DFT results

Cs₂PoF₆ (No. 164) by r2SCAN -> average Bader charge of Cs 0.93 e, average Bader charge of Po 2.75 e, average Bader charge of F -0.77 e
CsAuCl2 (P63/mmc) by r2SCAN+rVV10 shifted to the HSE06 gap -> real part of the refractive index at 589 nm with the electric field perpendicular to c 1.53, refractive index along the c axis at 589 nm 1.68
VS2 (P63mc) by r2SCAN+rVV10 -> net spin moment 0.33 μB/atom
K₂CN₄O₅ (No. 14) by r2SCAN+SOC -> valence-band spin splitting 0.00 meV, linear-in-k valence-band spin-splitting parameter 0.00 eV Å, spin splitting of the conduction band 0.00 meV, spin-splitting parameter α of the conduction band 0.00 eV Å